Simulation summary

## substitutionally In-doped MgZnO<sub>2</sub> (Pmc21, 12.5% of Mg sites, 2.6×10²¹ cm⁻³), ordered alloy, periodic array of neutral dopants, at the undoped r2SCAN lattice, no spin-orbit coupling
LAK on r²SCAN geometries results
remark: the same calculation in HSE06 missed its lab check
calculated carrier-induced bandgap shift at matched electron density (undoped host, uniform neutralising background): -0.029 eV
blue shift of the absorption edge of the undoped host at the same electron concentration in jellium: 1.556 eV
conductivity effective mass of the undoped host with an equal electron concentration in jellium: 0.595 mₑ
bare free-carrier plasmon energy of the impurity-free host with the same number of added electrons in jellium: 2.48 eV